First-principles data

| formula | case | functional | remark | result |
|---|---|---|---|---|
| gaseous LaOBr | name: bromooxolanthanum | B2GP-PLYP-D3(BJ)//ωB97X-D3(BJ) | not checked against measurements | ionisation energy (vertical) 9.28 eV; adiabatic IE 9.06 eV; EA_vert 1.00 eV; adiabatic electron affinity EA_ad 1.06 eV; vertical detachment energy of the anion 1.11 eV |
| gaseous CuCp(N2) | name: (cyclopentadienyl)(dinitrogen)copper | B2GP-PLYP-D3(BJ)//ωB97X-D3(BJ) | not checked against measurements | ionisation energy (vertical) 7.84 eV |
| gaseous MgH | name: magnesium monohydride | B2GP-PLYP-D3(BJ)//ωB97X-D3(BJ) | not checked against measurements | ionisation energy (vertical) 6.99 eV; adiabatic IE 6.97 eV; EA_vert 0.64 eV; adiabatic electron affinity EA_ad 0.71 eV; vertical detachment energy of the anion 0.76 eV |
| gaseous OsF4 | name: osmium tetrafluoride | B2GP-PLYP-D3(BJ)//ωB97X-D3(BJ) | not checked against measurements; a ground state's spin is unsure | ionisation energy (vertical) 11.43 eV; adiabatic IE 11.13 eV; EA_vert 3.92 eV; adiabatic electron affinity EA_ad 4.02 eV |
| gaseous SH(NMe2) | name: (dimethylamido)hydridosulfur | PBE0-D3(BJ)//ωB97X-D3(BJ) | not checked against measurements | ionisation energy (vertical) 8.97 eV; adiabatic IE 7.64 eV; AEA to a weakly bound anionic complex of fragments 0.20 eV; VDE (anion optimizes to a loose complex of fragments) 2.65 eV |
| gaseous TiCl3(OH) | name: trichloro(hydroxo)titanium | PBE0-D3(BJ)//ωB97X-D3(BJ) | not checked against measurements | ionisation energy (vertical) 11.17 eV; adiabatic IE 10.78 eV; EA_vert 1.71 eV; adiabatic electron affinity EA_ad 2.32 eV; vertical detachment energy of the anion 2.89 eV |
| gaseous MoCl2(OMe) | name: dichloro(methoxo)molybdenum | ωB97M-V//ωB97X-D3(BJ) | not checked against measurements | ionisation energy (vertical) 8.76 eV; adiabatic IE 8.07 eV; EA_vert 1.12 eV; adiabatic electron affinity EA_ad 1.72 eV; vertical detachment energy of the anion 2.64 eV |
| gaseous Zr(OH)4 | name: tetrahydroxozirconium | CCSD(T)//ωB97X-D3(BJ) | not checked against measurements | ionisation energy (vertical) 11.18 eV; adiabatic IE 10.51 eV |
| gaseous InFBr | name: bromofluoroindium | CCSD(T)//ωB97X-D3(BJ) | not checked against measurements | ionisation energy (vertical) 9.24 eV; adiabatic IE 8.33 eV; EA_vert 2.79 eV; adiabatic electron affinity EA_ad 3.31 eV; vertical detachment energy of the anion 3.69 eV |
| gaseous Cr(CO)3 | name: tricarbonylchromium | PBE0-D3(BJ)//ωB97X-D3(BJ) | a ground state's spin is unsure | ionisation energy (vertical) 6.78 eV; adiabatic IE 6.19 eV |
| gaseous GaH | name: gallium monohydride | ωB97M-V//ωB97X-D3(BJ) | - | ionisation energy (vertical) 8.46 eV |
| gaseous NCl2Br | name: bromodichloroamine | ωB97M-V//ωB97X-D3(BJ) | - | ionisation energy (vertical) 10.10 eV |
| gaseous PS2 | name: phosphorus disulfide | r2SCAN-D4//ωB97X-D3(BJ) | not checked against measurements | ionisation energy (vertical) 9.31 eV; adiabatic ionisation potential (AIP) for forming the rearranged cation 8.76 eV; EA_vert 2.35 eV; adiabatic electron affinity EA_ad 2.87 eV; vertical detachment energy of the anion 3.11 eV |
| gaseous Ni(N2) | name: (dinitrogen)nickel | r2SCAN-D4//ωB97X-D3(BJ) | not checked against measurements | ionisation energy (vertical) 7.67 eV; adiabatic IE 7.69 eV; VDE (anion optimizes to a loose complex of fragments) 1.10 eV |
| gaseous TaCl(NH2) | name: amidochlorotantalum | B2GP-PLYP-D3(BJ)//ωB97X-D3(BJ) | not checked against measurements; a ground state's spin is unsure | ionisation energy (vertical) 7.24 eV; adiabatic IE 7.07 eV; adiabatic electron affinity EA_ad 0.90 eV; vertical detachment energy of the anion 1.17 eV |
| gaseous WMe5 | name: pentamethyltungsten | B2GP-PLYP-D3(BJ)//ωB97X-D3(BJ) | not checked against measurements | ionisation energy (vertical) 6.59 eV; adiabatic IE 6.46 eV; EA_vert 0.03 eV; adiabatic electron affinity EA_ad 0.81 eV; vertical detachment energy of the anion 1.57 eV |
| gaseous Ge(NHMe)4 | name: tetrakis(methylamino)germane | PBE0-D3(BJ)//ωB97X-D3(BJ) | not checked against measurements | ionisation energy (vertical) 7.76 eV; adiabatic IE 7.49 eV |
| gaseous SnMe(OH)3 | name: trihydroxo(methyl)tin | r2SCAN-D4//ωB97X-D3(BJ) | not checked against measurements | ionisation energy (vertical) 9.95 eV; adiabatic IE 9.62 eV; adiabatic electron affinity EA_ad 0.59 eV; vertical detachment energy of the anion 1.96 eV |
| gaseous SiH3(OCH2CF3) | name: (2,2,2-trifluoroethoxy)silane | CCSD(T)//ωB97X-D3(BJ) | not checked against measurements | ionisation energy (vertical) 11.36 eV; IP_ad (cation is a complex of weakly interacting fragments) 10.43 eV |
| gaseous Ga(tBu) | name: (tert-butyl)gallium | CCSD(T)//ωB97X-D3(BJ) | - | ionisation energy (vertical) 7.26 eV |
| gaseous Ti(CF3)(OMe)3 | name: trimethoxo(trifluoromethyl)titanium | ωB97M-V//ωB97X-D3(BJ) | not checked against measurements | ionisation energy (vertical) 10.11 eV; adiabatic IE 8.89 eV; EA_vert 0.05 eV; adiabatic electron affinity EA_ad 1.21 eV; vertical detachment energy of the anion 2.10 eV |
| gaseous Al2Cl6 | name: aluminium trichloride dimer | ωB97M-V//ωB97X-D3(BJ) | - | ionisation energy (vertical) 11.82 eV; adiabatic IE 10.92 eV |
| gaseous Ta(SiH3)Cl4 | name: tetrachloro(silyl)tantalum | PBE0-D3(BJ)//ωB97X-D3(BJ) | not checked against measurements | ionisation energy (vertical) 9.40 eV; adiabatic ionisation potential (AIP) for forming the rearranged cation 8.02 eV; EA_vert 1.92 eV; adiabatic electron affinity EA_ad 2.32 eV; vertical detachment energy of the anion 2.75 eV |
| gaseous Si(SiH3)2 | name: bis(silyl)silicon | ωB97M-V//ωB97X-D3(BJ) | - | ionisation energy (vertical) 8.60 eV; adiabatic IE 7.85 eV |